Computed values

1. amorphous InGaZnO4, O atom (bonded to 2 Ga and 1 Zn; 3.65 Å from the defect) at an O vacancy (charge 0; the missing O was bonded to 1 In and 2 Zn; nearest metals Zn at 1.9 Å, In at 1.9 Å, Zn at 2.3 Å, Ga at 2.8 Å and Ga at 3.0 Å): HSE06 on r2SCAN geometries (remark: such values missed their lab check; a learned potential made the glass) C_Q (e²qQ/h) of ¹⁷O 6.33 MHz